DFT results

[r²SCAN+rVV10] BaSbSe2F [P-1]: net magnetic moment μ = 0.00 μ_B/atom
[r2SCAN] trigonal Al4ErLa [P-3m1, #164] (remark: 4f moments left out): net magnetic moment μ = 0.00 μ_B/atom
[r2SCAN] tetragonal Si3W2 [I4/mmm, #139]: net magnetic moment μ = 0.00 μ_B/atom
[PBE] hexagonal BePt [P63/mmc, #194]: net magnetic moment μ = 0.00 μ_B/atom
[r²SCAN+rVV10] tetragonal HfSSi [P4/nmm, #129]: net magnetic moment μ = 0.00 μ_B/atom
[r2SCAN] orthorhombic KP4Ru4Sr [Cmmm, #65]: net magnetic moment μ = 0.00 μ_B/atom
[r²SCAN+rVV10] O3-NaCoO2 [R-3m]: net magnetic moment μ = 0.00 μ_B/atom
[r²SCAN+rVV10] orthorhombic As2AuLa [Pnma, #62]: net magnetic moment μ = 0.00 μ_B/atom
[r2SCAN] Ti4NbTe4 [I4/m]: net magnetic moment μ = 0.00 μ_B/atom
[rev-vdW-DF2] monoclinic I16Pb7Pt [C2/m, #12]: net magnetic moment μ = 0.00 μ_B/atom
[r2SCAN] hexagonal Au4BaCs [P6/mmm, #191]: net magnetic moment μ = 0.00 μ_B/atom
[r2SCAN] tetragonal CoMoNi2 [I4/mmm, #139]: net magnetic moment μ = 0.00 μ_B/atom
[r2SCAN] tetragonal AsClLi4 [I41/a, #88]: net magnetic moment μ = 0.00 μ_B/atom
[r2SCAN] tetragonal Be4KLaN4 [P4/mcc, #124]: net magnetic moment μ = 0.00 μ_B/atom
[r²SCAN+rVV10] rhombohedral Ra2SeTe [R-3m, #166]: net magnetic moment μ = 0.00 μ_B/atom
[r2SCAN] cubic FeOs2Si [Fm-3m, #225]: net magnetic moment μ = 1.01 μ_B/atom
[PBE] hexagonal AcPt3Zn2 [P6/mmm, #191]: net magnetic moment μ = 0.00 μ_B/atom
[r2SCAN] Pd2CdPb [Fm-3m]: net magnetic moment μ = 0.00 μ_B/atom
[r²SCAN+rVV10] trigonal LiTe2Zr [P-3m1, #164]: net magnetic moment μ = 0.00 μ_B/atom
[r²SCAN+rVV10] rhombohedral BaCa4Te5 [R-3m, #166]: net magnetic moment μ = 0.00 μ_B/atom
[r²SCAN+rVV10] Tl2AgTaTe4 [I-42m]: net magnetic moment μ = 0.00 μ_B/atom
[r²SCAN+rVV10] KHS [I4/m]: net magnetic moment μ = 0.00 μ_B/atom
[r2SCAN] Li2Cr2CO2 [R-3m]: net magnetic moment μ = 0.00 μ_B/atom
[r2SCAN] AlB [Cmcm]: net magnetic moment μ = 0.00 μ_B/atom